Task: estimate the HSE06 result for AgYTe2 [P-3m1, trigonal].
Answer: volume 28.9 Å³ per atom

Q: What does r2SCAN+SOC give for Cu2Ag4Sc2B [I4/mmm, tetragonal]?
A: The volume is 16.0 Å³ per atom.

Q: What does PET-OMat-S (machine-learned potential) give for GaSc2YN4 [Cmmm, orthorhombic] (-1.6% (001) biaxial strain)?
A: The volume is 11.7 Å³ per atom.

Q: What does HSE06+D3 give for GaBr2I [C2/m, monoclinic] (2 GPa)?
A: The volume is 33.1 Å³ per atom.